Computed values

## NbIr3 in Pm-3m
revPBE results
bulk modulus: 311 GPa

## Al₂CGe in #194
AM05 results
E_f: 0.0 eV/atom